DFT (r2SCAN) run on MgPb3Se2Te2 [Cmmm] (remark: doubtful) finished: average electron effective mass = 0.16 m_0